When a surface Ir atom (bonded to 9 Ir, and to S of the adsorbate; 1.1 Å below the adsorbate-free surface's top heavy atom) beside intact adsorbed BuSH on Ir(111)-(2×2) with 0.25 ML of O in fcc sites (coverage = 0.98/nm2) is calculated with r2SCAN on r2SCAN+rVV10 geometries, the Bader charge of Ir (ground state) is 0.00 e and the Bader charge of Ir (with the core hole, counting its charge) is -0.15 e.